Computed values

[MS1] intermetallic Pd4NiAgSn2 (Pmmm) (remark: doubtful: it includes the strain energy of another functional's geometry): heat of formation = -0.36 eV atom⁻¹
[HSE06] aluminum molybdenum oxide (Al2MoO6) (P-31m): heat of formation = -2.53 eV atom⁻¹